{"formula": "V_Ga near the Al2SiO5/GaN(0001) interface", "case": "3.5 Å into the GaN from interface 1, the Ga face, (0001), of GaN against Al2SiO5", "xc": "TASK", "remark": "one site in one model; a metastable level in HSE06; the defect moves or rebonds away from this site; includes a wider rearrangement of the stack; the same calculation in HSE06 missed its lab check", "defect transition level (+2/+1) above E_V of GaN [eV]": 1.75}
{"formula": "wurtzite zinc(II) oxide", "case": "B_i center, charge +3", "xc": "HSE06 (partly with r²SCAN force constants) + T-matrix", "remark": "not checked against measurements; the defect's scattering is probably a little low; a charged defect's resonance can depend on the cell's size; rough, as an atom is too loosely held to be harmonic", "lowest phonon scattering resonance frequency (sharp or broad) from phase-shift analysis [THz]": 1.0}
{"formula": "Ru(CH2CHCHCH2)(CO)3* + O* → Ru(CO)3* + CH2CHCHCH2O* over Ru(0001) at an O precoverage of 10.1 per nm²", "case": "1.59 nm² cell", "xc": "r²SCAN+rVV10//rev-vdW-DF2", "remark": "the same calculation in rev-vdW-DF2 missed its lab check on clean surfaces' barriers; a ligand is bound by another atom than usual; the barrier may be too low, as DFT didn't follow the whole path; a lower path may have been missed; only an estimate, as no saddle converged", "E_TS − E_IS, with the reactants adsorbed separately as the initial state [eV]": 2.53}
{"formula": "amorphous indium gallium zinc oxide with an atomic ratio of In:Ga:Zn = 1:4:1", "case": "O atom (neighbours Ga at 1.90 Å (which has 4 O), Ga at 1.91 Å (3 O), In at 2.08 Å (4 O); 2.65 Å from the defect) at an O vacancy holding one H (charge 0; as H on metal; the missing O was bonded to 3 Ga; nearest metals Ga at 1.8 Å, Ga at 2.1 Å, Ga at 2.3 Å, Zn at 2.8 Å and Ga at 3.1 Å)", "xc": "LAK on r²SCAN geometries", "remark": "a learned potential made the glass; this form is never the stable one in HSE06", "atomic s spin population ρ_s in the PAW sphere [electrons]": 0.007, "p-projected spin density integrated over the atomic PAW sphere [electrons]": 0.042}